Simulation summary

Q: What does DFT-r2SCAN give for Ni at the Σ5 (001) twist grain boundary in bcc Mo (substituting for Mo, 2.01 solute atoms per nm²)?
A: The shortest Ni-Mo distance is 2.49 Å, the Bader charge of the Ni solute is -0.65 e and the expansion normal to the boundary, relative to the clean one is -0.09 Å.